First-principles data

[SevenNet-0 (machine-learned potential)] YZnRhGe2 [I-4m2], (100) surface, 4.0 Å film: surface energy = 0.9 J/m²